DFT results

As1 Ga2 In3 N1 Sb3 (space group P1) / PBEsol+D3(BJ) (remark: doubtful: it includes the strain energy of another functional's geometry) / energy of mixing from In3Ga2N2Sb3 and In3Ga2As2Sb3 in the C2 structure: 1.857 meV/atom